Au3Sn2Bi3 [Cmcm] by r²SCAN+rVV10 => ε1 at 633 nm -20, ε2 at 633 nm 30
LaRh5As2 [Immm] by r2SCAN => ε1 at 633 nm -1.3, ε2 at 633 nm 24
Ca7As3N2 [Cmmm] by r²SCAN+rVV10 => ε1 at 633 nm 6.1, ε2 at 633 nm 0.82
HfAuZn2 [F-43m] by r2SCAN => ε1 at 633 nm -3.6, ε2 at 633 nm 17
ZrRh5Si [P4/mmm] by r2SCAN => ε1 at 633 nm -1.2, ε2 at 633 nm 20
La2Au3Si [Fmmm] by r2SCAN => ε1 at 633 nm -4.7, ε2 at 633 nm 14
La4Ni3Ru [Pmm2] by r2SCAN => ε1 at 633 nm -2.9, ε2 at 633 nm 28
Ti3Nb2B6 [Cmmm] by r2SCAN => ε1 at 633 nm 6.7, ε2 at 633 nm 18
Sr3Pd4Zn2 [C2/m] by r2SCAN => ε1 at 633 nm -2.1, ε2 at 633 nm 15
Y2AuZn7 [P-4m2] by r2SCAN => ε1 at 633 nm -11, ε2 at 633 nm 8.3
BaZnGa [P-6m2] by r2SCAN => ε1 at 633 nm -6.8, ε2 at 633 nm 9.2
ScNiIrSi3 [I4/mmm] by r2SCAN => ε1 at 633 nm 5.0, ε2 at 633 nm 16
CaRhAl [Pnma] by r2SCAN => ε1 at 633 nm -4.9, ε2 at 633 nm 22
SrSb5 [C2/m] by r²SCAN+rVV10 => ε1 at 633 nm -8.7, ε2 at 633 nm 24
Ag4In5 [C2/m] by r2SCAN => ε1 at 633 nm -26, ε2 at 633 nm 22
ScMg2Au2Zn2 [R-3m] by r2SCAN => ε1 at 633 nm -7.0, ε2 at 633 nm 13